Computed values

When the band of the rock of CH3 bonded to C (the 3rd highest in wavenumber of 5 such; one mode per cell) at the reacting site after the step O-HfCl3* + tBuOH → O-HfCl2(OtBu)* + HCl (earlier: HfCl4 binds at O-H and loses Cl as HCl) on α-cristobalite SiO2(101) with 4.9 single silanols per nm² (1.6 nm² cell) is calculated with PBEsol (remark: such values missed their lab check in r2SCAN+rVV10; the product may have lower forms), the harm. freq. is 912 cm^-1.